We ran r²SCAN with semicore states on an O atom (bonded to 2 In and 1 Zn at 2.00 to 2.08 Å) in a-In–Ga–Zn–O with cation ratio In:Ga:Zn = 5:1:3 (defect-free, melt-quenched sample 5) (remark: such values missed their lab check; a learned potential made the glass) and found that its quadrupole coupling C_Q of ¹⁷O is 5.52 MHz.
When the first transition state in the aqueous oxidation of the Si-H bond of SiH3-H by H2O2 with F⁻ (3 further explicit waters, etchant at 1 mol/L, its parts already together, multistep oxidation; at this point: Si-O forms and 2 H transfers) is calculated with B3LYP-D4/C-PCM, the Si-H distance (bond to the leaving group) is 1.487 Å, the magnitude of the imaginary frequency is 181 cm-1, the Si-O distance (forming bond) is 2.233 Å and the angle between the forming bond and the bond to the leaving group is 76 degrees.
We ran HISS on interstitial O near the interface of amorphous HfO2 on amorphous SiO2 (1.0 Å into the amorphous HfO2 from interface 2, bonded to 2 Hf + 1 O at charge +2, bonded to 2 Hf + 1 Si at charge -2) (remark: one site in one model; the defect moves or rebonds away from this site; not converged with the cell's size; the same calculation in HSE06 missed its lab check) and found that its effective correlation energy U (charge -1) is -0.81 eV.
We ran RPBE on rescaled rev-vdW-DF2 geometries on atomic C on the FM Co(0001) surface (2.1 C/nm², most stable site) (remark: the same calculation in rev-vdW-DF2 missed its lab check on pure metals) and found that its adsorption energy (C taken from gaseous CH4 minus 2 H2, negative if exothermic) is 2.27 eV.
When an O atom (bonded to 1 In and 2 Ga; to 2 In and 1 Ga without the defect; 2.87 Å from the defect) at an O vacancy holding two H (charge +2; as one H on metal and a hydroxyl; the missing O was bonded to 2 In and 2 Zn; nearest metals In at 2.1 Å, In at 2.1 Å, Zn at 2.2 Å, Zn at 2.5 Å and Ga at 3.4 Å) in a-InGaZnO4 obtained at a quenching rate of 3 K ps⁻¹ is calculated with HSE06 on r²SCAN geometries (remark: such values missed their lab check; a learned potential made the glass), the quadrupole coupling C_Q of ¹⁷O is 4.88 MHz.
When the gas-phase dissociative electron attachment e⁻ + Se(NH2)(OtBu) → Se(OtBu) + NH2⁻ is calculated with ωB97M-V//ωB97X-D3(BJ) (remark: not checked against measurements), the thermochemical threshold energy at 0 K is 1.87 eV.
When Al(C2H5)3Cl_ads → Al(C2H5)3_ads + Cl_ads on aluminum-terminated Ni2Al3(10-11) is calculated with harmonic transition-state theory on RPBE//rev-vdW-DF2 (remark: no saddle, and the path may rise further; a reactant or product has no intact minimum), the log10 of the forward rate constant in s⁻¹ (200 °C) is 10.6, the log10 of the forward rate constant in s⁻¹ (300 °C) is 11.2 and the log10 of the forward rate constant in s⁻¹ (400 °C) is 11.7.
We ran DFT (r2SCAN) on the H interstitial near the interfaces of a ZrO2/SiO2/Si(001) gate stack (0.7 Å into the amorphous SiO2 from interface 1, the upper (001) face of Si against SiO2, bonded to 2 Si at charge +1, bonded to 1 Zr at charge -1) (remark: one site in one model; a metastable level in HSE06; its rebonding leaves an atom further out short of a bond; its depth differs with its charge; the same calculation in HSE06 missed its lab check) and found that its transition level above valence band of Si (+1/0) is 0.50 eV.
When a defect pair of a Sn-for-Hf substitution and a Ti-for-Hf substitution in m-HfO2 (defect charge +1, electron spin 1/2, point symmetry ~C1) is calculated with PBEsol on HSE06 geometries, the net spin on all the Hf atoms is -0.03 electrons, the net spin on all the O atoms is 1.06 electrons, the net spin on all the Sn atoms is 0.00 electrons and the net spin on all the Ti atoms is -0.03 electrons.
We ran r²SCAN+rVV10//rev-vdW-DF2 on CH2C(C)CC adsorbed on Al/Ru-terminated RuAl(110) (remark: the same calculation in rev-vdW-DF2 missed its lab check; the slab's lower magnetic state isn't used) and found that its formation energy (against CH4(g) and H2(g)) is 6.78 eV.
When the etch step (*Ge)GeH2(OH) + HF(g) + H2O(g) → *GeH + GeH2F(OH)(g) + H2O(g) (HF breaking the last Ge-Ge back bond, with H2O as the proton's relay) on H-terminated Ge(111) (one H per surface Ge atom) (1.25 nm² supercell) is calculated with HSE06-D3(BJ)//r²SCAN+rVV10 (remark: its k-points omit Γ, so the gap may be too wide), the theoretical gap of the thin slab with its surface states (before the step) is 1.82 eV, the highest occupied level of the slab (before the step, relative to vacuum) is -5.07 eV, the lowest unoccupied level of the slab (before the step, relative to vacuum) is -3.25 eV, the theoretical gap of the thin slab with its surface states (after the step, with any gaseous product gone) is 1.82 eV, the highest occupied level of the slab (after the step, with any gaseous product gone, relative to vacuum) is -4.87 eV and the lowest unoccupied level of the slab (after the step, with any gaseous product gone, relative to vacuum) is -3.05 eV.
When an O atom (bonded to 4 In; 2.67 Å from the defect) at an O vacancy (charge 0; the missing O was bonded to 4 In; nearest metals In at 1.9 Å, In at 1.9 Å, In at 2.3 Å, In at 2.4 Å and In at 3.8 Å) in amorphous In-Zn oxide (In:Zn = 5:1) is calculated with LAK on r²SCAN geometries (remark: such values missed their lab check; a learned potential made the glass; it may ionize in a larger cell), the quadrupole coupling C_Q of ¹⁷O is -2.02 MHz.
We ran r²SCAN ΔSCF on an O atom (neighbours Ga at 1.83 Å (which has 4 O), Ga at 1.86 Å (4 O), In at 2.07 Å (5 O)) in amorphous oxide of In and Ga in the atomic ratio 1:5 (defect-free, melt-quenched sample 6) (remark: not checked against measurements; a learned potential made the glass) and found that its core-level O 1s binding-energy shift (relative to its element's mean in the defect-free film) is -0.04 eV.
We ran DD-PBE0 on r²SCAN geometries on cobalt interstitial in amorphous MgAl2O4 (EF at midgap) (remark: not checked against measurements; a learned potential made the glass) and found that its most stable charge state is 2 e.
We ran RPBE//rev-vdW-DF2 on HCO adsorbed on the (111) face of rhodium with an existing adlayer of 1.9 acac/nm² (1.57 nm² cell, acac: acetylacetonate) (remark: the same calculation in rev-vdW-DF2 missed its lab check on clean surfaces; an adsorbed state may be short-lived; the clean surface's cell may differ in width) and found that its change in adsorption energy from the clean surface (positive if weaker) is 0.23 eV.
We ran G0W0@ωB97X-D3(BJ)//ωB97X-D3(BJ) on gaseous ScCl2(NEtMe) (name: dichloro(ethylmethylamido)scandium) (remark: not checked against measurements) and found that its binding energy of occupied level 7 (counted from the highest, with levels of like energy grouped) is 12.5 eV, its binding energy of occupied level 8 (counted from the highest, with levels of like energy grouped) is 12.9 eV, its binding energy of occupied level 9 (counted from the highest, with levels of like energy grouped) is 13.5 eV, its binding energy of occupied level 10 (counted from the highest, with levels of like energy grouped) is 14.3 eV, its binding energy of occupied level 11 (counted from the highest, with levels of like energy grouped) is 14.4 eV and its binding energy of occupied level 12 (counted from the highest, with levels of like energy grouped) is 15.2 eV.
We ran DD-PBE0 on HSE06 geometries on a defect pair of a Te-for-P substitution and a vacancy on the P sublattice in GaP (charge +1, spin 1/2, about C1 symmetry, nucleus: P with 4 Ga at 2.35 to 2.36 Å, 5.91 Å from the atom with the most spin) (remark: this charge is never the stable one; the isotropic part lacks core polarization) and found that its isotropic ³¹P hyperfine coupling a is 93.9 MHz and its axial ³¹P hyperfine coupling b (A∥ = a + 2b) is 9.81 MHz.
When the band of the O-H stretch of weakly hydrogen-bonded OH bonded to Hf and Si (one mode per cell) at the reacting site after the step O-HfBr3* + H2S → O-HfBr2(SH)* + HBr (earlier: HfBr4 binds at O-H and loses Br as HBr) on SiO2(101) (α-cristobalite, 4.9 single silanols/nm²) (1.6 nm² supercell) is calculated with DFT (PBEsol) (remark: the product may have lower forms), the mean length of the stretching bonds is 0.993 Å.
When the reaction Si-O + HCl → Si-Cl + H-O of one molecule with one Si-O bond in boron-doped amorphous silica (4 B per 15 Si, Si30B8O72 supercell) (at the bond giving the lowest saddle point located) is calculated with r²SCAN+rVV10 (remark: barely checked against measurements; the glass is a bond-switching model; probably about 0.2 eV too low, to judge by coupled cluster on molecules), the activation barrier (from the molecule's lowest state beside the bond) is 1.09 eV.
We ran RPBE on Pt_n (n = 4) on O-precovered W(110) (½ ML O in threefold hollows, 2×1 periodicity) (best structure from the search, no reaction with the substrate) (remark: the same calculation in r2SCAN+rVV10 missed its lab check; a larger cell may hold a lower, longer shape; rests on an intact structure that is metastable against reacting with the surface; a cluster came too near its periodic image) and found that its binding energy per atom against isolated adatoms (positive if bound) is -0.27 eV, its energy to detach one atom as an isolated adatom is -1.43 eV, its energy per atom relative to the bulk metal is 0.39 eV, its binding energy per atom against free atoms (positive if bound) is 4.44 eV and its energy to split into adsorbed clusters of 2 and 2 atoms is -1.19 eV.
When Ge on Al's site next to a vacancy of O in alpha-Al2O3 (R-3c) (net spin 0 μB at charge -1 and 1 μB at charge -2) is calculated with DFT (r2SCAN) (remark: a lower electronic state was found; one vibration describes it poorly; such values missed their lab check), the Huang Rhys factor (charge -1, from the geometry of charge -2) is 51, the effective phonon energy (charge -1, along the -1/-2 configuration coordinate) is 25 meV, the Huang Rhys factor (charge -2, from the geometry of charge -1) is 70 and the effective phonon energy (charge -2, along the -1/-2 configuration coordinate) is 26 meV.
When SiH2I2* → SiHI2* + H* on NbSi2(10-12), Si-terminated, 7.8 CH3 nm⁻² precoverage (1.53 nm² surface supercell) is calculated with harmonic transition-state theory on RPBE//rev-vdW-DF2 (remark: the surface itself rearranges; an adsorbed state may be short-lived; it may split as it lands; the layer rearranges into a higher form than its reference, and a lower one may exist; may include a further rebuilding of the surface; the reactant is unbound in this method, so this means little), the log10 of the forward rate constant in s⁻¹ (200 °C) is -10.2, the log10 of the forward rate constant in s⁻¹ (300 °C) is -6.3 and the log10 of the forward rate constant in s⁻¹ (400 °C) is -3.5.
When an In atom (neighbours O at 2.15, 2.19, 2.20 and 2.20 Å; H at 1.74 Å; nearest metal Zn at 3.08 Å; 1.74 Å from the defect) at an O vacancy with one H 3.7 Å away (charge -1; as H on metal; the missing O was bonded to 1 In and 2 Zn; the metals nearest to the vacant site are Zn at 1.7 Å, In at 1.8 Å, Zn at 1.8 Å, Zn at 3.0 Å and In at 3.4 Å) in amorphous oxide of In and Zn in the atomic ratio 2:1 is calculated with HSE06 on r²SCAN geometries (remark: such values missed their lab check, which had only other elements; a learned potential made the glass; it may ionize in a larger cell; metals trap two of the electrons, and in HSE06 such forms are almost never as stable as charge +1), the quadrupole coupling C_Q of ¹¹⁵In is -311 MHz and the field-gradient asymmetry η is 0.37.
We ran rev-vdW-DF2 on inward hopping of B at the Si termination of NiSi2(111) (2.0 B/nm², most stable surface site → most stable subsurface site within the top 2.58 Å) (remark: not checked against measurements; a lower route may have been missed; rough, as the saddle is mainly a motion of other atoms; the saddle leads to a state with a displaced host atom) and found that its zero-point correction to the barrier is -0.02 eV and its rate prefactor (300 °C) is 7.5e+12 s⁻¹.
We ran r²SCAN molecular dynamics on one impact of a neutral 35 eV Ar atom on amorphous Si3N4 bearing fluorine and NH in a rearranged geometry (perpendicular incidence, target point 0.1 Å from the highest Si, line 0.69 Å from F lying 0.6 Å above the top and 0.10 Å from Si lying 0.8 Å below the top, substrate at 0 K) (remark: not checked against measurements; one trajectory, not a mean; a learned potential made the glass) and found that its exit angle of the reflected Ar (from the normal) is 54 degrees and its scattering angle of the reflected Ar (from its incident direction) is 126 degrees.
When a defect pair of an As-for-N substitution and a Be-for-Ga substitution in GaN (charge +1, atom: Be with 3 N at 1.68 to 1.74 Å and 1 As at 2.21 Å, part of the defect) is calculated with PBEsol ΔSCF on r²SCAN geometries (remark: such values missed their lab check, which had only other elements), the core-level Be 1s binding-energy shift (relative to Be on Ga's site at charge -1) is 0.78 eV.
We ran PBEsol on rescaled r²SCAN geometries on an added oxygen atom in amorphous Ta39Al14N47 (over-cell mean, most stable site occupation 0.5 in equilibrium with triplet O2 treated as an ideal gas) (remark: not checked against measurements; a most stable site has a host atom moved to another place, and a lower one may have been missed; the glass itself settled at a site, which makes this unsure; a learned potential made the glass) and found that its log10 of the gas pressure in bar (25 °C) is -140.8, its log10 of the gas pressure in bar (100 °C) is -110.5 and its log10 of the gas pressure in bar (400 °C) is -57.0.
When the rupture of the Si–N linkage upon H2F3⁻ attack on Si(NH2)F2–N(SiH3)2 (a molecular model of silicon nitride) in aqueous media (with 3 extra explicit water molecules and 1 M etchant, via an associative route) is calculated with ωB97M-V/SMD//B3LYP-D4 (remark: this method missed its lab check), the Gibbs energy of the reactant complex relative to the separated reactants (25 °C) is 31.1 kJ/mol, the Gibbs energy of the first transition state relative to the separated reactants (Si-F forms and H transfer, 25 °C) is 34.9 kJ/mol, the Gibbs energy of the first intermediate relative to the separated reactants (adduct, 25 °C) is -5.3 kJ/mol, the Gibbs energy of the second intermediate relative to the separated reactants (adduct, 25 °C) is -35.5 kJ/mol, the Gibbs energy of the third transition state relative to the separated reactants (Si-F forms and H transfer, 25 °C) is -23.5 kJ/mol and the Gibbs energy of the third intermediate relative to the separated reactants (adduct, 25 °C) is -76.4 kJ/mol.
When the etch reaction SnF4(s) + 3 CH3OH(g) → SnF(OCH3)3(g) + 3 HF(g) of SnF4 in its bulk form (I4/mmm) is calculated with RPBE//r²SCAN+rVV10 (remark: only r2SCAN+rVV10 has a lab check's verdict), the overall reaction energy per atom removed is 1.28 eV.
We ran hybrid DFT (HSE06) on a vacancy of O next to interstitial H in HfZrO4 (Pc) (on the O site with 2 Hf + 1 Zr neighbours at a mean 2.11 Å, net spin 0 μB at charge +3 and 1 μB at charge +2) (remark: one charge is never the lowest (negative U); the pair isn't bound at some charges; such barriers missed their lab check, and real ones can be far lower) and found that its Marcus capture barrier (electron capture at charge +3) is 0.10 eV.
We ran HSE06 on r²SCAN geometries on an O atom (bonded to 3 Ga; 3.96 Å from the defect) at interstitial H (charge -1; as a hydroxyl; nearest metals Zn at 2.4 Å, Zn at 2.4 Å, Zn at 2.4 Å, Zn at 2.7 Å and Ga at 2.9 Å) in amorphous oxide of Ga and Zn in the atomic ratio 1:2 (remark: such values missed their lab check; a learned potential made the glass; it may ionize in a larger cell; metals trap two of the electrons, and in HSE06 such forms are almost never as stable as charge +1; includes a lasting rearrangement of the glass) and found that its quadrupole coupling C_Q of ¹⁷O is 4.73 MHz.
We ran PBEsol ΔSCF on r²SCAN+rVV10 geometries on a surface Ti atom (bonded to 8 Si, and to Cl of the adsorbate; level with the adsorbate-free surface's top heavy atom; one of 2 alike) beside reacted SiMe2Cl2 (split into C2H6ClSi (on Si and Ti) and Cl (on Ti)) on clean C54-TiSi2(001) slab (coverage 0.64 × 10¹⁴ cm⁻²) (remark: its lab check passed, but had no case like this; the thin slab distorts; the surface is metastable, as it has a lower form; its calibration, in a metal, may not carry over; other products may be lower) and found that its core-level Ti 2p3/2 binding energy (from the Fermi level, calibrated to one measured line) is 453.94 eV.